* monoclinic Mo3S4Te4W (Pm, #6), In substituting for Mo (site 3 of 3), 1 out of 6: rev-vdW-DF2 (remark: doubtful) net spin moment of the cell 0.083 μB, largest spin moment on one atom 0.023 μB
* trigonal Li2MnN2 (P-3m1, #164), C substituting for N, with 12.5% carbon: r²SCAN net spin moment of the cell 11 μB, largest spin moment on one atom 2.679 μB
* orthorhombic Cu2FeS4Sn (Fmm2, #42), Sb substituting for Sn, 1 out of 4: PBE (remark: doubtful) net spin moment of the cell 0.025 μB, largest spin moment on one atom 3.115 μB
* chalcopyrite AlGaP2, neutral Al vacancy, supercell size: 32 atoms: PBEsol (remark: doubtful) net spin moment of the cell 0.164 μB, largest spin moment on one atom 0.015 μB